compound, system, theory, remark, result
Cd-substituted wurtzite ZnS (41.7% cation-site substitution), "0 GPa, Zn28Cd20S48 quasirandom supercell, single configuration, one polar domain", r2SCAN+rVV10, not checked against measurements, elastic constant C11 106 GPa; elastic constant C12 58 GPa; elastic constant C13 49 GPa; elastic constant C33 124 GPa; elastic constant C44 21 GPa
polar orthorhombic (Pca21) HfO2 with Al on 6.25% of the cation sites and Mo on 3.12% of the cation sites, "stress-free, one quasi-random Hf29Al2MoO64 cell, single domain, axis 1 the long one and 3 along the polarization as counted from fluorite", DFT (PBEsol), not checked against measurements, elastic constant C11 317 GPa; elastic constant C22 376 GPa; elastic constant C33 378 GPa; elastic constant C23 123 GPa; elastic constant C13 91 GPa; elastic constant C12 117 GPa
cation-codoped polar orthorhombic ZrO2 containing Y (6.25% of cation sites) and Mo (3.12% of cation sites), "zero stress, single Zr29Y2MoO64 SQS, single domain, axis 1 ∥ long axis, axis 3 ∥ P (fluorite reference)", DFT (PBEsol), not checked against measurements, elastic constant C11 333 GPa; elastic constant C22 357 GPa; elastic constant C33 350 GPa; elastic constant C23 119 GPa; elastic constant C13 102 GPa; elastic constant C12 130 GPa
"Hf0.5Zr0.5O2 (polar orthorhombic, No. 29) doped with Ga on 3.12% of cation sites and F on 1.56% of anion sites", "zero stress, single Zr16Hf15GaO63F SQS, single domain, axis 1 ∥ long axis, axis 3 ∥ P (fluorite reference)", r2SCAN meta-GGA, not checked against measurements, elastic constant C11 347 GPa; elastic constant C22 391 GPa; elastic constant C33 393 GPa; elastic constant C23 128 GPa; elastic constant C13 100 GPa; elastic constant C12 130 GPa